{"formula": "gas-phase dissociative ionization e⁻ + Ir(hfac)(CO) → Ir(CO) + hfac⁺ (rearranged) + 2 e⁻", "case": "hfac: hexafluoroacetylacetonato", "xc": "r²SCAN-D4//ωB97X-D3(BJ)", "remark": "not checked against measurements", "0 K thermochemical limit for the reaction [eV]": 13.96}
{"formula": "reaction RuH2(CO)3(g) + e⁻ → RuH(CO)3⁺(g) + H⁻(g) + e⁻", "xc": "PBE0-D3(BJ)//ωB97X-D3(BJ)", "remark": "not checked against measurements", "0 K thermochemical limit for the reaction [eV]": 9.56}
{"formula": "the gas-phase ion-pair formation e⁻ + SnCl3(dmae) → SnCl2(dmae)⁺ + Cl⁻ + e⁻", "case": "dmae: 2-dimethylaminoethoxo", "xc": "B2GP-PLYP-D3(BJ)//ωB97X-D3(BJ)", "remark": "not checked against measurements", "0 K thermochemical limit for the reaction [eV]": 6.50}
{"formula": "the gas-phase dissociative ionization e⁻ + Bi(NMe2) → Bi + NMe2⁺ + 2 e⁻", "xc": "ωB97M-V//ωB97X-D3(BJ)", "remark": "not checked against measurements; a ground state's spin is unsure; the ion is taken intact, though it has a lower isomer", "0 K thermochemical limit for the reaction [eV]": 10.38}
{"formula": "the gas-phase dissociative electron attachment e⁻ + ZrCl3(NCO) → ZrCl3 + NCO⁻", "xc": "r²SCAN-D4//ωB97X-D3(BJ)", "remark": "not checked against measurements", "0 K thermochemical limit for the reaction [eV]": 1.62}
{"formula": "gas-phase dissociative electron attachment e⁻ + Sn(NEtMe)3 → Sn(NEtMe)2⁻ + NEtMe", "xc": "PBE0-D3(BJ)//ωB97X-D3(BJ)", "remark": "not checked against measurements", "0 K thermochemical limit for the reaction [eV]": 0.26}
{"formula": "gas-phase ion-pair formation e⁻ + AlMe2(NiPr2) → AlMe(NiPr2)⁺ + CH3⁻ + e⁻", "xc": "ωB97M-V//ωB97X-D3(BJ)", "remark": "not checked against measurements", "0 K thermochemical limit for the reaction [eV]": 8.97}
{"formula": "gas-phase ion-pair formation e⁻ + pyridine → C5H4N⁺ (SMILES [c]1ccncc1) + H⁻ + e⁻", "xc": "B2GP-PLYP-D3(BJ)//ωB97X-D3(BJ)", "remark": "not checked against measurements", "0 K thermochemical limit for the reaction [eV]": 12.67}
{"formula": "gas-phase dissociative ionization e⁻ + SbH2(iPr) → SbH2⁺ + iPr + 2 e⁻", "xc": "PBE0-D3(BJ)//ωB97X-D3(BJ)", "remark": "not checked against measurements", "0 K thermochemical limit for the reaction [eV]": 10.77}
{"formula": "gas-phase ion-pair formation e⁻ + SiBr(OMe)3 → SiBr(OMe)2⁻ + OCH3⁺ (rearranged) + e⁻", "xc": "PBE0-D3(BJ)//ωB97X-D3(BJ)", "remark": "not checked against measurements", "0 K thermochemical limit for the reaction [eV]": 10.17}
{"formula": "gas-phase ion-pair formation e⁻ + B(allyl)Cl2 → B(allyl)Cl⁺ + Cl⁻ + e⁻", "xc": "CCSD(T)//ωB97X-D3(BJ)", "remark": "not checked against measurements", "0 K thermochemical limit for the reaction [eV]": 8.30}
{"formula": "gas-phase dissociative ionization e⁻ + RuCp(SiH3)(CO)2 → RuCp(CO)2 + SiH3⁺ + 2 e⁻", "xc": "r²SCAN-D4//ωB97X-D3(BJ)", "remark": "not checked against measurements", "0 K thermochemical limit for the reaction [eV]": 11.30}
{"formula": "dissociative electron attachment to gas-phase SiHF2Br yielding Br⁻ and SiHF2", "xc": "CCSD(T)//ωB97X-D3(BJ)", "remark": "not checked against measurements", "0 K thermochemical limit for the reaction [eV]": 0.96}
{"formula": "gas-phase dissociative ionization e⁻ + acac → CH3C(O)CHCO + CH3⁺ + 2 e⁻", "case": "parent molecule: the neutral radical of the acetylacetonato ligand", "xc": "B2GP-PLYP-D3(BJ)//ωB97X-D3(BJ)", "remark": "not checked against measurements", "0 K thermochemical limit for the reaction [eV]": 10.83}
{"formula": "dissociative electron ionisation of isolated CoH(CO) (products: CoH, CO⁺, 2 e⁻)", "xc": "PBE0-D3(BJ)//ωB97X-D3(BJ)", "remark": "not checked against measurements; the double hybrid and the other functionals disagree", "0 K thermochemical limit for the reaction [eV]": 15.55}
{"formula": "gas-phase electron-impact dissociative ionization e + SbOCl → SbCl⁺ + O + 2e", "xc": "PBE0-D3(BJ)//ωB97X-D3(BJ)", "remark": "not checked against measurements", "0 K thermochemical limit for the reaction [eV]": 12.69}